First-principles data

WC run on Ir3CuZn4 (Cmcm) finished: density of states within about 0.4 eV of the Fermi level = 0.444 states/eV per atom
DD-PBE0 run on Al2TiO5 (Pnnm), at a pressure of 20 GPa finished: computed smallest direct gap = 6.803 eV
PBEsol run on MoP (P63/mmc), under biaxial strain of -2% in the (0001) plane finished: lowest optical phonon at the zone centre (negative if imaginary) = 176.7 cm⁻¹
LDA run on C4H10Br2CuN10 (P-1) finished: largest spin moment on one atom = 0.465 μB
r2SCAN run on RuCo4Al5 (P4/mmm) finished: elastic constant C33 = 362.4 GPa, elastic constant C44 = 152.1 GPa, Poisson's ratio (Hill average) = 0.224, longitudinal speed of sound in a polycrystal = 7.555 km/s, transverse speed of sound in a polycrystal = 4.506 km/s, elastic Debye temperature = 654.0 K
PBEsol run on Cs2Zn3Cd5P2As4 (Fmm2) finished: formation energy = -0.22 eV/atom
HSE06 run on CdSe (Fm-3m) (remark: doubtful) finished: computed smallest direct gap = 1.807 eV [experimental value: CdSe (hexagonal, P63mc): band gap 1.7 eV]
WC run on Pt3AgRh4 (P2/m) (remark: doubtful: it includes the strain energy of another functional's geometry) finished: formation energy = 0.04 eV/atom
HSE06 run on Ag4Zn2SnSiO8 (P1), -0.8% biaxial strain in the (100) plane finished: longest distance from Sn to its first shell of neighbours = 1.954 Å, strain normal to the (100) plane = 0.979 %
r2SCAN run on TiIrCoCu (F-43m) finished: density of states within about 0.2 eV of the Fermi level = 0.920 states/eV per atom, mean Fermi velocity = 2.220 10⁵ m/s, spin polarisation near the Fermi level = -76.01 %, shear modulus (Hill average) = 48.72 GPa, Young's modulus (Hill average) = 134.9 GPa, elastic constant C11 = 212.6 GPa
PBEsol run on Sc4GeSe3 (Cmmm) finished: volume = 19.9 Å³/atom
MACE-MPA-0 (machine-learned potential) run on Zr2MgN (Cmcm) finished: volume = 17.6 Å³/atom
r2SCAN+rVV10 run on In3GaN4 (P3m1) finished: computed band gap = 0.24 eV
PBEsol run on In5PAs3Sb (Imm2) finished: elastic Debye temperature = 233.6 K
rev-vdW-DF2 run on Nb2SiSe2 (R-3m) finished: formation energy = -0.60 eV/atom
PET-OMAD-S+D3(BJ) (machine-learned potential) run on delafossite YCuO2 (R-3m), under biaxial strain of +3% in the (0001) plane finished: energy relative to the unstrained cell = 15.99 meV/atom, mean in-plane stress, positive in tension = 5.485 GPa